Relaxed structures from a DFT study of these cases:
- a Si dangling bond (backed by two Si and one Ge) with N in place of the Si near the interface of HfO2/SiO2 on Si0.5Ge0.5(001) strained to Si
- a Si dangling bond (backed by two Si and one Ge) near the interface of HfO2/SiO2 on Si0.5Ge0.5(001) strained to Si

They can include metastable forms and reference structures, such as a clean host or a free molecule. Learned potentials proposed many of the starting structures, and made any amorphous part.

A periodic cell (Ge40H3Hf33NO130Si81, charge -1, net moment 1 μB), relaxed in HSE06:
288
Lattice="10.8885 0 0 0 10.8885 0 1.0953 -0.3708 38.3968" pbc="T T T"
O 2.838 2.715 0.012
O 8.304 8.098 0.061
Si 4.02 3.826 0.186
Si 9.452 9.242 0.161
Si 4.018 9.415 0.249
Si 1.589 1.708 0.285
Si 1.957 7.033 0.257
Si 7.202 6.948 0.362
Si 7.464 1.779 0.455
Si 9.09 3.584 0.465
Si 2.816 0.066 1.515
Si 0.188 8.076 1.457
Ge 5.586 8.199 1.546
Si 8.459 0.011 1.584
Si 5.625 2.716 1.569
Si 3.008 5.46 1.587
Ge 0.056 2.766 1.685
Si 8.287 5.386 1.697
Si 4.231 1.348 2.933
Ge 1.52 9.491 2.901
Ge 1.533 4.168 2.991
Ge 4.3 6.811 3.043
Si 9.743 6.759 2.953
Ge 6.999 9.572 2.961
Ge 9.732 1.289 3.121
Ge 6.908 4.064 3.082
Si 2.893 2.715 4.321
Si 8.365 8.136 4.311
Si 5.561 -0.009 4.36
Si 8.338 2.707 4.43
Si 0.148 5.459 4.423
Si 2.905 8.2 4.367
Ge 5.611 5.456 4.517
Ge 0.234 10.81 4.471
Ge 6.949 1.335 5.77
Ge 1.591 1.382 5.824
Ge 4.163 4.061 5.817
Si 9.7 4.067 5.806
Ge 1.551 6.823 5.765
Ge 7.048 6.845 5.847
Si 4.254 9.518 5.795
Ge 9.647 9.474 5.805
Si 2.944 -0.001 7.206
Si 8.314 -0.005 7.178
Ge 5.596 2.717 7.205
Si 11.029 2.704 7.206
Si 8.377 5.418 7.218
Si 2.875 5.479 7.205
Ge 11.057 8.139 7.221
Si 5.586 8.154 7.215
Si 9.653 1.334 8.569
Ge 1.527 4.099 8.583
Ge 6.978 4.089 8.633
Si 4.254 6.758 8.615
Ge 1.561 9.533 8.604
Ge 6.981 9.52 8.595
Ge 4.244 1.372 8.658
Ge 9.684 6.784 8.657
Si 10.97 -0.047 9.934
Si 8.312 2.662 9.998
Si 2.926 2.82 10.012
Si 2.933 8.141 9.98
Si 8.33 8.175 10.024
Ge 5.646 0.007 10.056
Si 5.567 5.394 10.055
Ge 11.062 5.421 10.08
Ge 1.482 1.381 11.181
Ge 9.595 4.05 11.421
Ge 1.594 6.825 11.447
Ge 6.943 6.809 11.401
Ge 4.26 9.494 11.419
Si 9.664 9.519 11.414
Ge 7.01 1.354 11.537
Si 4.286 4.039 11.553
Si 2.82 0.077 12.571
Ge 11.037 2.636 12.707
Si 8.24 5.432 12.818
Si 11.007 8.155 12.775
Si 8.317 -0.114 12.907
Si 3.009 5.541 12.882
Ge 5.691 8.228 12.925
Si 5.527 2.544 13.018
Ge 1.603 4.03 14.014
Ge 1.507 9.632 13.981
Si 9.654 6.79 14.134
Ge 9.681 1.292 14.222
Si 4.141 0.933 14.295
Ge 6.876 4.094 14.311
Ge 4.216 7.016 14.412
Ge 6.907 9.642 14.556
N 4.525 10.345 15.117
Si 10.891 5.188 15.299
Si 2.661 2.411 15.381
Si 3.357 9.114 15.361
Si 0.475 0.222 15.491
Si 8.659 2.995 15.463
Si 5.832 5.82 15.642
Si 8.249 7.864 15.754
O 1.46 1.447 15.938
O 9.794 4.101 15.916
O 7.086 6.768 16.084
H 0.734 5.85 16.402
O 3.122 3.247 16.711
O 8.165 2.227 16.823
O 2.652 8.964 16.886
O 11.188 10.29 16.907
O 5.144 5.431 17.07
O 8.997 8.059 17.227
Si 1.374 9.428 17.779
Si 2.639 3.356 18.242
Si 7.898 2.74 18.321
O 6.513 3.57 18.276
O 10.117 5.911 18.323
O 1.121 3.965 18.367
Si 9.919 7.512 18.444
O 11.384 8.201 18.396
Si 5.337 4.658 18.453
O 9.272 3.484 18.802
O 2.715 1.892 18.9
O 3.853 4.197 18.944
Si 10.565 4.483 18.94
O 1.958 10.26 19.049
O 7.527 1.52 19.293
O 5.944 5.588 19.64
Si 2.092 0.766 19.844
O 9.179 7.795 19.906
O 0.601 1.306 20.23
O 6.711 10.1 20.299
O 10.779 4.699 20.523
Si 7.579 0.569 20.573
O 9.167 0.268 20.8
Si 6.409 5.194 21.135
O 2.958 0.604 21.2
Si 10.433 1.05 21.389
O 7.859 4.559 21.424
Si 9.274 7.999 21.508
Hf 6.044 8.806 21.598
O 5.317 4.162 21.782
O 6.396 6.664 21.842
O 7.108 1.234 21.963
O 3.297 5.783 22.004
O 10.4 8.968 21.971
Hf 9.766 4.481 22.125
O 10.068 2.427 22.243
O 4.2 8.255 22.228
O 7.903 8.548 22.308
O 9.375 6.585 22.363
O 2.88 3.176 22.512
Si 3.925 4.389 22.529
O 1.604 7.726 22.49
O 11.101 0.303 22.669
Si 3.064 7.21 22.705
O 5.489 10.257 22.9
Hf 3.163 1.061 23.098
O 11.319 4.825 23.474
Hf 0.748 9.261 23.466
Hf 7.629 6.642 23.622
O 2.649 9.982 23.618
Hf 6.62 0.868 23.844
O 4.926 1.946 23.896
O 1.624 1.844 24.063
O 3.883 4.619 24.184
O 6.516 5.026 24.157
Hf 10.476 1.567 24.277
O 8.445 1.999 24.338
O 8.898 4.887 24.266
O 3.398 7.227 24.378
O 5.935 7.621 24.376
Hf 4.5 9.205 24.442
Hf 1.884 3.853 24.505
Hf 10.468 6.053 25.048
O 11.506 7.85 24.995
O 8.767 7.454 25.095
O 10.682 10.633 25.064
O 6.26 10.175 25.223
Hf 7.545 3.628 25.34
Hf 5.091 5.939 25.317
O 3.752 0.356 25.408
O 11.041 3.088 25.591
O 1.417 5.505 25.783
O 6.611 1.698 25.853
Hf 4.577 2.206 26.031
O 2.754 3.027 26.224
O 5.631 4.028 26.264
Hf 2.203 7.335 26.337
O 3.754 8.793 26.349
O 6.739 6.289 26.662
O 3.799 6.043 26.837
O 8.652 9.781 26.844
O 9.824 6.014 26.925
Hf 6.87 -0.226 27.078
Hf 8.345 7.594 27.096
Hf 10.572 10.442 27.115
O 1.5 0.788 27.188
O 8.029 3.77 27.239
O 1.327 9.137 27.203
Hf 3.066 10.487 27.236
O 9.972 1.469 27.373
Hf 0.979 2.725 27.484
O 4.737 0.918 27.679
O 6.546 8.844 27.889
Hf 6.552 4.932 28.222
O 10.019 7.948 28.341
O 1.986 6.916 28.394
O 7.304 1.155 28.509
O 10.428 3.929 28.527
O 2.28 3.8 28.647
Hf 8.916 2.513 28.707
O 4.949 3.697 28.798
Hf 3.421 5.481 28.818
O 8.068 6.187 28.87
Hf 9.998 5.873 29.068
O 5.259 6.412 29.173
O 2.815 9.73 29.206
O 10.664 10.34 29.196
Hf 0.873 8.522 29.305
Hf 5.636 1.896 29.529
O 0.96 1.881 29.686
O 7.337 3.476 29.737
Hf 5.809 8.348 29.715
O 5.45 10.502 29.98
O 3.77 1.522 30.222
O 11.104 6.947 30.435
Hf 2.396 2.983 30.527
O 9.308 1.881 30.594
O 2.938 5.117 30.701
O 7.417 8.219 30.701
Hf 10.932 0.495 30.909
Hf 3.655 10.382 30.852
O 9.58 4.656 31.081
O 4.458 8.496 31.223
O 0.934 9.365 31.213
O 5.89 2.51 31.573
Hf 7.967 3.248 31.727
O 1.985 0.852 31.924
O 1.103 3.696 31.985
Si 10.621 4.499 32.294
Si 7.753 8.411 32.266
O 3.546 3.395 32.388
O 7.113 4.928 32.416
O 9.211 7.848 32.52
Hf 11.199 7.873 32.476
O 9.917 0.103 32.6
O 2.437 7.223 32.584
O 7.507 9.955 32.643
Si 4.865 2.608 32.844
Hf 2.554 5.195 32.783
O 7.85 1.707 32.949
O 11.28 5.817 32.938
O 3.252 9.847 33.023
O 6.549 7.595 33.084
O 4.287 1.124 33.196
Si 8.449 0.252 33.25
Si 2.779 0.479 33.315
O 4.772 5.961 33.267
Hf 4.096 7.96 33.29
O 9.817 3.581 33.398
Si 6.419 5.946 33.424
O 5.455 3.314 34.186
O 11.209 8.714 34.269
O 1.95 0.78 34.625
O 2.484 5.212 34.739
O 7.22 5.845 34.837
O 8.297 0.068 34.869
Si 10.02 3.424 35.062
O 3.459 7.619 35.141
O 11.542 2.87 35.41
O 8.821 2.498 35.575
O 9.668 4.903 35.588
O 9.294 7.45 35.579
O 3.512 2.519 35.656
Si 5.136 2.782 35.715
Si 10.785 8.13 35.706
O 6.226 1.559 35.821
Si 1.985 1.935 35.774
Si 8.521 6.046 35.804
Si 2.484 6.457 35.768
Si 7.837 1.238 35.884
O 11.864 6.979 36.041
O 5.463 3.76 36.974
O 10.838 9.19 36.961
O 1.899 1.218 37.217
O 2.893 5.883 37.228
O 7.907 5.948 37.297
O 8.152 0.782 37.384
H 5.712 9.592 37.398
H 10.636 3.616 37.515
O 3.989 7.932 38.228

A periodic cell (Ge40H3Hf33NO130Si81, charge -2), relaxed in HSE06:
288
Lattice="10.8885 0 0 0 10.8885 0 1.0953 -0.3708 38.3968" pbc="T T T"
O 8.32 8.092 0.036
Si 4.03 3.826 0.183
Si 9.463 9.241 0.158
Si 4.034 9.414 0.248
Si 1.602 1.709 0.285
Si 1.971 7.038 0.258
Si 7.213 6.95 0.362
Si 7.474 1.779 0.457
Si 9.101 3.583 0.463
Si 2.829 0.065 1.512
Si 0.201 8.08 1.456
Ge 5.601 8.203 1.548
Si 8.472 0.009 1.58
Si 5.636 2.719 1.567
Si 3.02 5.461 1.584
Ge 0.072 2.77 1.683
Si 8.301 5.387 1.693
Si 4.245 1.349 2.932
Ge 1.534 9.492 2.902
Ge 1.549 4.17 2.993
Ge 4.316 6.81 3.043
Si 9.759 6.76 2.951
Ge 7.019 9.574 2.965
Ge 9.748 1.288 3.118
Ge 6.922 4.065 3.081
Si 2.91 2.716 4.324
Si 8.384 8.135 4.315
Si 5.581 -0.004 4.357
Si 8.354 2.706 4.428
Si 0.165 5.463 4.424
Si 2.919 8.199 4.366
Ge 5.628 5.457 4.521
Ge 0.249 10.812 4.474
Ge 6.964 1.341 5.775
Ge 1.61 1.383 5.827
Ge 4.18 4.063 5.823
Si 9.718 4.065 5.802
Ge 1.567 6.825 5.771
Si 4.278 9.517 5.785
Ge 9.665 9.473 5.812
Ge 7.067 6.845 5.852
Si 2.978 0.002 7.197
Si 8.326 -0.006 7.181
Ge 5.617 2.728 7.218
Si 11.047 2.706 7.207
Si 8.399 5.412 7.219
Si 2.893 5.481 7.214
Ge 11.079 8.144 7.234
Si 5.601 8.156 7.216
Si 9.67 1.333 8.566
Ge 1.545 4.098 8.59
Si 4.278 6.758 8.625
Ge 1.612 9.535 8.598
Ge 6.987 9.524 8.6
Ge 4.265 1.374 8.665
Ge 7.003 4.097 8.652
Ge 9.697 6.782 8.658
Si 11.015 -0.044 9.908
Si 8.323 2.645 10.008
Si 2.948 2.821 10.024
Si 2.973 8.149 9.997
Si 8.334 8.169 10.02
Ge 5.66 0.013 10.073
Si 5.595 5.411 10.08
Ge 11.08 5.425 10.083
Ge 1.5 1.381 11.19
Ge 9.602 4.053 11.412
Ge 1.625 6.825 11.448
Ge 6.93 6.862 11.449
Si 9.71 9.516 11.354
Ge 4.292 9.499 11.459
Ge 7.045 1.328 11.569
Si 4.322 4.027 11.566
Si 2.816 0.062 12.593
Ge 11.055 2.653 12.706
Si 10.997 8.139 12.745
Si 8.245 5.435 12.805
Si 3.06 5.561 12.881
Si 8.382 10.709 12.875
Ge 5.779 8.351 13.028
Si 5.53 2.504 13.054
Ge 1.624 4.062 13.994
Ge 1.46 9.616 13.974
Si 9.663 6.777 14.127
Ge 9.678 1.296 14.19
Ge 6.874 4.106 14.299
Si 4.078 0.919 14.364
Ge 4.231 7.07 14.41
Ge 7.019 9.841 14.677
Si 10.899 5.187 15.279
N 4.255 10.432 15.332
Si 2.629 2.439 15.374
Si 8.66 3.004 15.436
Si 3.247 9.099 15.41
Si 0.46 0.247 15.485
Si 5.85 5.863 15.613
Si 8.268 7.919 15.689
O 1.411 1.497 15.945
O 9.809 4.093 15.909
O 7.091 6.825 16.043
H 0.729 5.842 16.397
O 3.105 3.275 16.708
O 8.165 2.254 16.815
O 2.537 8.83 16.919
O 11.17 10.318 16.914
O 5.187 5.447 17.057
O 8.987 8.068 17.211
Si 1.317 9.425 17.794
Si 2.636 3.386 18.233
Si 7.9 2.75 18.308
O 6.51 3.573 18.317
O 10.099 5.93 18.337
O 1.118 3.989 18.383
Si 5.342 4.678 18.435
Si 9.865 7.528 18.443
O 11.305 8.259 18.49
O 9.268 3.493 18.817
O 2.716 1.932 18.919
O 3.854 4.231 18.933
Si 10.556 4.5 18.932
O 1.956 10.281 19.032
O 7.543 1.519 19.282
O 5.937 5.609 19.639
Si 2.085 0.783 19.821
O 9.102 7.781 19.918
O 0.593 1.317 20.224
O 6.707 10.103 20.299
O 10.768 4.713 20.526
Si 7.576 0.575 20.559
O 9.158 0.265 20.814
Si 6.394 5.197 21.125
O 2.943 0.61 21.19
Si 10.429 1.052 21.38
O 7.842 4.565 21.435
Si 9.244 7.995 21.507
Hf 6.035 8.801 21.578
O 5.303 4.164 21.776
O 6.376 6.662 21.85
O 7.095 1.24 21.951
O 3.282 5.785 22.002
O 10.373 8.962 21.975
Hf 9.754 4.484 22.11
O 10.062 2.426 22.244
O 4.193 8.256 22.243
O 7.878 8.545 22.323
O 9.36 6.586 22.378
O 2.862 3.18 22.508
Si 3.912 4.389 22.521
O 1.594 7.73 22.483
O 11.101 0.304 22.659
Si 3.051 7.211 22.703
O 5.483 10.25 22.889
Hf 3.144 1.06 23.078
O 11.304 4.826 23.473
Hf 0.733 9.262 23.454
Hf 7.611 6.634 23.62
O 2.637 9.984 23.614
Hf 6.607 0.866 23.825
O 4.91 1.939 23.886
O 1.613 1.845 24.06
O 3.871 4.616 24.179
O 6.499 5.017 24.159
Hf 10.465 1.568 24.264
O 8.434 1.996 24.334
O 8.882 4.885 24.276
O 3.379 7.222 24.377
O 5.919 7.611 24.389
Hf 4.491 9.2 24.43
Hf 1.87 3.853 24.497
Hf 10.453 6.055 25.039
O 11.493 7.852 24.988
O 8.751 7.454 25.095
O 10.668 10.634 25.057
O 6.25 10.172 25.213
Hf 7.534 3.624 25.336
Hf 5.076 5.932 25.316
O 3.743 0.351 25.41
O 11.029 3.085 25.587
O 6.597 1.694 25.843
O 1.401 5.506 25.779
Hf 4.563 2.2 26.018
O 2.742 3.027 26.219
O 5.618 4.023 26.269
Hf 2.189 7.335 26.328
O 3.741 8.79 26.342
O 6.727 6.285 26.664
O 3.784 6.04 26.834
O 8.642 9.781 26.84
O 9.814 6.016 26.922
Hf 6.86 -0.224 27.064
Hf 8.333 7.591 27.091
Hf 10.563 10.441 27.106
O 1.491 0.786 27.184
O 8.018 3.767 27.237
O 1.316 9.137 27.198
Hf 3.058 10.484 27.23
O 9.963 1.468 27.37
Hf 0.971 2.725 27.476
O 4.727 0.921 27.675
O 6.532 8.849 27.882
Hf 6.542 4.929 28.22
O 10.008 7.948 28.339
O 1.975 6.917 28.39
O 7.294 1.156 28.501
O 10.42 3.928 28.521
O 2.27 3.802 28.642
Hf 8.907 2.512 28.702
O 4.938 3.702 28.806
Hf 3.411 5.484 28.814
O 8.059 6.183 28.87
Hf 9.99 5.873 29.061
O 5.249 6.416 29.169
O 2.808 9.729 29.202
O 10.656 10.34 29.191
Hf 0.863 8.522 29.299
Hf 5.628 1.894 29.523
O 0.955 1.881 29.682
O 7.33 3.474 29.734
Hf 5.8 8.351 29.709
O 5.442 10.505 29.979
O 3.761 1.522 30.217
O 11.097 6.945 30.428
Hf 2.391 2.985 30.521
O 9.302 1.879 30.588
O 2.927 5.118 30.698
O 7.409 8.223 30.693
Hf 3.646 10.382 30.848
Hf 10.927 0.495 30.903
O 9.576 4.653 31.076
O 4.45 8.497 31.216
O 0.927 9.363 31.208
O 5.884 2.507 31.568
Hf 7.962 3.247 31.724
O 1.978 0.848 31.919
O 1.098 3.692 31.981
Si 10.616 4.495 32.29
Si 7.748 8.41 32.258
O 3.543 3.395 32.381
O 7.109 4.928 32.409
O 9.206 7.846 32.507
Hf 11.195 7.87 32.473
O 9.912 0.104 32.594
O 2.433 7.22 32.578
O 7.505 9.954 32.638
Si 4.861 2.606 32.839
Hf 2.549 5.193 32.782
O 7.845 1.704 32.941
O 11.276 5.814 32.932
O 3.246 9.844 33.017
O 6.546 7.594 33.076
Si 8.445 0.251 33.248
O 4.281 1.121 33.185
Si 2.773 0.477 33.311
O 4.77 5.96 33.261
Hf 4.091 7.958 33.286
O 9.812 3.578 33.392
Si 6.417 5.945 33.42
O 5.454 3.311 34.179
O 11.204 8.716 34.26
O 1.946 0.778 34.621
O 2.486 5.214 34.734
O 7.22 5.846 34.83
O 8.294 0.067 34.864
Si 10.019 3.424 35.061
O 3.455 7.62 35.132
O 11.542 2.869 35.398
O 3.512 2.52 35.639
O 8.818 2.496 35.563
O 9.667 4.905 35.577
O 9.292 7.451 35.564
Si 5.136 2.781 35.713
Si 10.783 8.132 35.701
O 6.225 1.556 35.811
Si 1.986 1.934 35.773
Si 8.521 6.048 35.803
Si 2.483 6.457 35.768
Si 7.836 1.236 35.885
O 11.86 6.975 36.021
O 5.469 3.764 36.963
O 10.845 9.192 36.95
O 1.905 1.218 37.212
O 2.893 5.888 37.224
O 7.91 5.951 37.292
O 8.157 0.784 37.38
H 5.726 9.59 37.394
H 10.636 3.606 37.505
O 4.009 7.928 38.214
O 3.946 2.342 38.384

A periodic cell (Ge40H3Hf33NO130Si81, charge +1, net moment 1 μB), relaxed in HSE06:
288
Lattice="10.8885 0 0 0 10.8885 0 1.0953 -0.3708 38.3968" pbc="T T T"
O 2.818 2.728 0.055
O 8.288 8.107 0.104
Si 9.44 9.247 0.146
Si 4.008 3.833 0.172
Si 1.941 7.03 0.233
Si 4.002 9.424 0.232
Si 1.569 1.714 0.27
Si 7.189 6.945 0.344
Si 7.451 1.782 0.433
Si 9.075 3.59 0.45
Si 0.173 8.075 1.449
Si 2.8 0.072 1.509
Ge 5.568 8.201 1.53
Si 8.439 0.015 1.578
Si 5.611 2.717 1.561
Si 2.987 5.462 1.583
Ge 10.923 2.769 1.679
Si 8.273 5.385 1.694
Si 4.214 1.353 2.922
Si 9.725 6.764 2.941
Ge 1.502 9.493 2.884
Ge 6.972 9.576 2.945
Ge 1.51 4.171 2.978
Ge 4.276 6.822 3.024
Ge 9.709 1.296 3.11
Ge 6.887 4.067 3.07
Si 2.87 2.716 4.314
Si 8.339 8.141 4.299
Si 5.534 -0.011 4.359
Si 8.317 2.715 4.436
Si 11.009 5.458 4.418
Si 2.884 8.207 4.371
Ge 5.587 5.463 4.508
Ge 0.215 10.812 4.463
Ge 6.931 1.327 5.757
Ge 1.564 1.386 5.815
Ge 4.143 4.065 5.798
Si 9.677 4.074 5.807
Ge 1.529 6.819 5.75
Ge 7.021 6.851 5.832
Si 4.223 9.525 5.801
Ge 9.625 9.478 5.786
Si 2.895 -0.002 7.22
Si 8.304 -0.001 7.184
Ge 5.572 2.709 7.194
Si 11.008 2.706 7.208
Si 8.346 5.426 7.217
Si 2.853 5.478 7.203
Ge 11.027 8.137 7.213
Si 5.565 8.159 7.215
Si 9.636 1.343 8.579
Ge 4.214 1.373 8.643
Ge 1.506 4.101 8.577
Ge 6.948 4.084 8.612
Si 4.227 6.763 8.603
Ge 1.492 9.537 8.616
Ge 6.973 9.516 8.586
Ge 9.662 6.787 8.65
Ge 5.63 0.009 10.042
Si 10.911 -0.044 9.992
Si 8.297 2.685 9.995
Si 2.901 2.819 10.016
Si 5.533 5.38 10.035
Si 2.88 8.135 9.963
Si 8.32 8.18 10.041
Ge 11.038 5.42 10.084
Ge 1.47 1.38 11.193
Ge 9.584 4.054 11.435
Ge 1.55 6.835 11.449
Ge 6.954 6.751 11.354
Ge 4.233 9.48 11.362
Ge 6.974 1.387 11.506
Si 4.248 4.056 11.547
Si 9.586 9.528 11.5
Si 2.85 0.08 12.566
Ge 11.011 2.614 12.73
Si 8.238 5.44 12.849
Ge 5.61 8.109 12.818
Si 11.002 8.175 12.817
Si 2.942 5.524 12.882
Si 8.185 -0.061 12.974
Si 5.54 2.598 12.996
Ge 1.572 4.011 14.04
Ge 1.569 9.644 13.985
Si 4.228 0.946 14.25
Si 9.616 6.84 14.171
Ge 9.667 1.264 14.252
Ge 6.891 4.086 14.339
Ge 4.208 6.948 14.398
Ge 6.641 9.554 14.491
N 4.783 10.274 14.978
Si 10.872 5.211 15.337
Si 3.46 9.091 15.334
Si 2.691 2.395 15.405
Si 0.499 0.198 15.501
Si 8.667 2.975 15.51
Si 5.815 5.781 15.688
Si 8.178 7.88 15.838
O 1.482 1.426 15.911
O 9.782 4.109 15.917
O 7.06 6.741 16.126
H 0.745 5.871 16.416
O 3.133 3.23 16.721
O 8.174 2.195 16.845
O 2.758 9.054 16.851
O 11.234 10.262 16.896
O 5.086 5.426 17.086
O 8.995 8.075 17.245
Si 1.438 9.422 17.779
O 6.515 3.585 18.2
Si 7.891 2.744 18.345
Si 2.633 3.335 18.265
O 1.119 3.954 18.348
O 10.131 5.909 18.29
O 0.558 8.161 18.312
Si 5.33 4.646 18.475
Si 9.959 7.508 18.452
O 9.27 3.494 18.781
O 2.707 1.858 18.877
O 3.852 4.168 18.958
Si 10.568 4.485 18.952
O 1.994 10.238 19.051
O 7.483 1.549 19.318
O 5.958 5.571 19.636
Si 2.108 0.748 19.869
O 9.237 7.81 19.893
O 0.611 1.276 20.223
O 6.705 10.104 20.294
O 10.789 4.713 20.518
Si 7.574 0.569 20.588
O 9.171 0.282 20.76
Si 6.428 5.199 21.145
O 2.981 0.599 21.207
Si 10.432 1.047 21.388
O 7.877 4.554 21.398
Si 9.298 8.012 21.509
Hf 6.049 8.823 21.626
O 5.332 4.169 21.779
O 6.423 6.677 21.825
O 10.435 8.978 21.943
O 7.126 1.226 21.979
O 3.311 5.783 21.997
Hf 9.777 4.485 22.141
O 10.077 2.434 22.222
O 4.203 8.255 22.19
O 9.385 6.592 22.344
O 7.929 8.567 22.295
O 2.903 3.173 22.509
Si 3.94 4.392 22.532
O 1.613 7.723 22.489
O 11.085 0.304 22.67
Si 3.076 7.215 22.696
O 5.476 10.28 22.911
Hf 3.191 1.064 23.122
O 11.335 4.828 23.466
Hf 0.76 9.261 23.468
Hf 7.647 6.661 23.625
O 2.654 9.982 23.615
Hf 6.632 0.873 23.868
O 4.946 1.966 23.91
O 1.633 1.844 24.054
O 6.533 5.045 24.145
O 3.895 4.629 24.183
O 8.914 4.894 24.247
Hf 10.485 1.569 24.282
O 8.457 2.011 24.334
O 5.949 7.642 24.35
O 3.417 7.24 24.368
Hf 1.898 3.855 24.505
Hf 4.503 9.218 24.456
O 11.518 7.85 24.992
Hf 10.483 6.053 25.053
O 8.787 7.462 25.091
O 10.694 10.635 25.063
O 6.27 10.18 25.23
Hf 7.556 3.638 25.337
Hf 5.104 5.953 25.308
O 3.762 0.364 25.395
O 11.052 3.097 25.584
O 1.433 5.508 25.78
O 6.629 1.705 25.863
Hf 4.593 2.22 26.044
O 2.765 3.03 26.22
O 5.644 4.04 26.249
Hf 2.214 7.339 26.337
O 3.765 8.8 26.353
O 6.751 6.297 26.65
O 3.814 6.051 26.831
O 8.662 9.785 26.843
O 9.833 6.013 26.923
Hf 6.88 -0.228 27.089
Hf 8.355 7.601 27.096
Hf 10.58 10.448 27.114
O 1.507 0.795 27.184
O 8.039 3.776 27.234
O 1.335 9.142 27.199
Hf 3.071 10.495 27.236
O 9.978 1.477 27.366
Hf 0.984 2.731 27.481
O 4.744 0.917 27.677
O 6.563 8.837 27.889
Hf 6.559 4.938 28.212
O 10.029 7.948 28.339
O 1.991 6.916 28.391
O 7.312 1.156 28.515
O 10.435 3.933 28.528
O 2.288 3.799 28.645
Hf 8.921 2.517 28.703
O 4.956 3.69 28.774
Hf 3.427 5.482 28.809
O 8.074 6.192 28.864
Hf 10.003 5.876 29.065
O 5.266 6.408 29.17
O 2.818 9.733 29.2
O 10.669 10.343 29.193
Hf 0.881 8.526 29.299
Hf 5.643 1.9 29.522
O 0.964 1.882 29.685
O 7.339 3.48 29.732
Hf 5.818 8.342 29.712
O 5.453 10.493 29.97
O 3.78 1.522 30.226
O 11.108 6.953 30.439
Hf 2.401 2.981 30.523
O 9.309 1.886 30.595
O 2.947 5.119 30.698
O 7.425 8.216 30.703
Hf 3.662 10.379 30.842
Hf 10.935 0.498 30.904
O 9.579 4.66 31.082
O 4.463 8.492 31.223
O 0.942 9.371 31.21
O 5.895 2.511 31.574
Hf 7.969 3.249 31.718
O 1.989 0.859 31.924
O 1.107 3.703 31.98
Si 10.625 4.505 32.289
Si 7.755 8.416 32.266
O 3.547 3.398 32.389
O 7.118 4.928 32.42
O 9.212 7.856 32.535
Hf 11.198 7.875 32.459
O 9.921 0.105 32.601
O 2.438 7.228 32.585
O 7.505 9.961 32.642
Si 4.867 2.611 32.837
Hf 2.556 5.2 32.767
O 11.28 5.821 32.939
O 7.855 1.716 32.962
O 3.262 9.852 33.023
O 6.55 7.599 33.086
Si 8.451 0.255 33.242
O 4.29 1.135 33.217
Si 2.785 0.483 33.309
O 4.773 5.963 33.267
Hf 4.101 7.964 33.276
O 9.825 3.583 33.398
Si 6.419 5.95 33.416
O 5.453 3.323 34.186
O 11.221 8.709 34.27
O 1.954 0.781 34.626
O 2.476 5.21 34.735
O 7.219 5.848 34.838
O 8.3 0.067 34.867
Si 10.022 3.426 35.051
O 3.465 7.622 35.146
O 11.539 2.874 35.425
O 8.829 2.501 35.591
O 9.671 4.901 35.597
O 9.298 7.45 35.6
O 3.512 2.52 35.682
Si 5.134 2.784 35.701
Si 2.487 6.459 35.749
Si 10.793 8.126 35.696
O 6.227 1.568 35.831
Si 1.982 1.939 35.761
Si 8.523 6.044 35.788
Si 7.837 1.242 35.865
O 11.875 6.989 36.073
O 5.454 3.759 36.979
O 10.826 9.193 36.963
O 1.887 1.224 37.218
O 2.9 5.876 37.22
O 7.907 5.946 37.293
O 8.14 0.78 37.379
H 5.694 9.604 37.385
H 10.641 3.643 37.517
O 3.965 7.943 38.247
